Formula; Symmetry; System; Method; Remark; Formation enthalpy [eV per atom]
ZrP₂O₆H₂; P3̄m1; -; rev-vdW-DF2; -; -2.25
Mo₂TaTe₆; C2/m; -; r2SCAN+rVV10; -; -0.29
Na₃LaS₃; R3̄; -; PET-OMAD-S (machine-learned potential); -; -1.42
RhAsS; Pmn21; -; PET-MAD-S 1.6 (machine-learned potential); -; -0.72
AgScCa₂S₄; P2/m; -; DFT (PBEsol); -; -1.66
CO₂ (carbon dioxide); P4₂/mnm; -; r2SCAN+D3(BJ); -; -1.40
Y₄N₂STeSe; P1̄; P1̄ ordered phase, 60% dissimilar pairs; vdW-DF3-opt2; doubtful: it includes the strain energy of another functional's geometry; -1.92
GaRu₂Sc₃; P4/mmm; -; r2SCAN+D3(BJ)-ATM; -; -0.71
InZr₂N; R3m; -; PET-OMAD-S (machine-learned potential); -; -1.23
VMnIrAu; Pmmm; -; N12; doubtful: it includes the strain energy of another functional's geometry; -0.11
Ag2ZnSiTe4; I-4; -; PET-OMat-S (machine-learned potential); -; -0.20
PbAu₅Ge; P4/mmm; -; MACE-MPA-0 (machine-learned potential); -; 0.03
InAl2BSb4; P-4m2; -; DFT (PBEsol); -; 0.17
Cu2HgAl2S5; Cm; -; r2SCAN meta-GGA; -; -0.80
Au2Ag3; Immm; -; DFT (PBEsol); -; -0.06
Cu₂Y₂Te; P6̄m2; -; HSE06 hybrid DFT; -; -0.78